CoRuMoSi3 (R3m, No. 160), Al_Si defect (next to 4 Co and 6 Si), 1 in 18 / r2SCAN+rVV10 / density of states N(E) averaged over approximately EF ± 0.4 eV: 0.348 states/eV per atom
In2Ni6C (Fm-3m, No. 225), neutral C_i defect, 36-atom cell / optB88-vdW / density of states N(E) averaged over approximately EF ± 0.4 eV: 0.570 states/eV per atom
T2-Ta5B2Si (I4/mcm, No. 140), neutral Si_B defect, 32-atom cell / DFT-HSE06 / density of states N(E) averaged over approximately EF ± 0.4 eV: 0.220 states/eV per atom
Zn3Pd4Mg (P4/mmm, No. 123), neutral Pd_Zn defect (site 2 of 3), 32-atom cell / vdW-DF2 / density of states N(E) averaged over approximately EF ± 0.4 eV: 0.227 states/eV per atom